Simulation summary

[DFT-HSE06] ordered Hf0.5Zr0.5O2 (#7), Ta_Hf-Ga_Hf pair, polar orthorhombic phase, Hf and Zr in alternate (001) planes, charge +1, spin 1/2, about C1 symmetry, nucleus: Zr with 7 O at 2.01 to 2.35 Å, 2.35 Å from the atom with the most spin (remark: a lower, rearranged state exists; the isotropic part is numerically unsure by about 3 MHz; the isotropic part lacks core polarization): a_iso(⁹¹Zr) = 5.17 MHz
[DFT-HSE06] monoclinic ZrO2, N_O-Ga_Zr pair, charge +1, spin 1/2, on the O site with 3 Zr at a mean 2.09 Å, about C1 symmetry, nucleus: Zr with 7 O at 2.02 to 2.37 Å, 3.29 Å from the atom with the most spin (remark: this charge is never the stable one; the isotropic part is numerically unsure by about 3 MHz; the isotropic part lacks core polarization): a_iso(⁹¹Zr) = -8.72 MHz
[r2SCAN on HSE06 geometries] AlN, Zr_Al-Sc_Al pair, charge 0, spin 1/2, about C1 symmetry, nucleus: Zr with 4 N at 2.04 to 2.12 Å, part of the defect and with the most spin (remark: hardly checked against measurements for such a metal; much of the isotropic part may be the PAW potential's error; the isotropic part is numerically unsure by about 3 MHz; the orbital term is left out, and may be large; the isotropic part lacks core polarization; in a test radical the isotropic part was over 25% off the all-electron value): a_iso(⁹¹Zr) = -54.2 MHz
[r2SCAN on HSE06 geometries] monoclinic HfO2 (P21/c), Ba on Hf's site next to Zr on Hf's site, charge -1, spin 1/2, about C1 symmetry, nucleus: Zr with 7 O at 1.93 to 2.28 Å, part of the defect, 4.68 Å from the atom with the most spin (remark: this charge is never the stable one; the isotropic part is numerically unsure by about 3 MHz; the isotropic part lacks core polarization; in a test radical the isotropic part was over 25% off the all-electron value): a_iso(⁹¹Zr) = 0.16 MHz
[DFT-HSE06] zircon (ZrSiO4), Y_Zr defect, charge +1, spin 1, about C1 symmetry, nucleus: Zr with 8 O at 2.06 to 2.31 Å, 7.08 Å from the atom with the most spin (remark: the isotropic part is numerically unsure by about 3 MHz; the isotropic part lacks core polarization): a_iso(⁹¹Zr) = 5.91 MHz